DFT (PBEsol) predicts that TiGeO4 (Pnc2) has a theoretical E_g of 2.44 eV.
PET-OMAD-S (machine-learned potential) gives Pt_Ge (q = 0) in PtPdGeSi (Pmn2_1) (32-atom host supercell, chemical potentials taken from the elemental phases) an E_f of 0.68 eV.
HSE03 gives a sheet of arsenic tritelluride a conduction band minimum below the vacuum level of 4.10 eV.
DFT (PBEsol) gives a (100) slab of LiLaSb2 (P4/nmm) (thickness t = 8.7 Å) a work function φ of 3.99 eV.
DFT (PBEsol) predicts that Li substituting for Cu in B2 CuPd (Pm-3m) (1 in 16) has a unit cell dimension a of 2.961 Å, a mean dopant-site bond length (CN = 8) of 2.560 Å and a change in average atomic volume of -0.139 %.
DFT (PBE) predicts that a neutral W vacancy in TaWN2 (Imm2) (32-atom cell, from the pure elements) has an E_f of -2.12 eV.
rSCAN gives BaSc4Si3 (P4/mmm) a density of states within about 0.4 eV of the Fermi energy of 0.661 states/eV per atom.
BLYP predicts that a (010) slab of magnesium metavanadate (C2/m) (thickness t = 6.9 Å) has an ionization potential (IP) of 7.26 eV.
r2SCAN meta-GGA gives Cu_i (q = 0) in scheelite-type silver perrhenate (24-atom host supercell, chemical potentials taken from the elemental phases) (remark: doubtful) an E_f of 1.85 eV.
DFT (PBEsol) predicts that CdZnTe2 (P-4m2) has a theoretical maximum gap around the Fermi energy of 0.860 eV and a theoretical E_LUMO − E_HOMO of 0.860 eV.
HSE06 hybrid DFT gives a (001) slab of bismuth antimonide (P2/m) (thickness t = 6.4 Å) (remark: doubtful: the k-points may have missed a band edge, or a crossing of bands) a theoretical E_g of 0.47 eV.
DFT (PBEsol) predicts that NbO (Pm-3m) has a density of states within about 0.4 eV of the Fermi energy of 0.401 states/eV per atom.
DFT (PBE) gives N_C in a sheet of carbon (site fraction 1/32) (remark: doubtful) a work function φ of 3.39 eV.
r2SCAN meta-GGA predicts that a (110) slab of RuNiSi2 (P4/mmm) (thickness t = 6.2 Å) has a density of states within about 0.2 eV of the Fermi energy of 0.476 states/eV per atom.
SCAN gives a neutral B vacancy in AlB2-type NbB2 (P6/mmm) (24-atom cell) a density of states within about 0.4 eV of the Fermi energy of 0.262 states/eV per atom.
Experimentally, Al2O3 (phase not stated) has a mean surface energy of 0.905 J/m² (polycrystal). BLYP predicts that a (001) slab of theta-aluminum oxide (thickness t = 5.5 Å) (remark: doubtful: it includes the strain energy of another functional's geometry) has a surface energy σ of 0.96 J m⁻².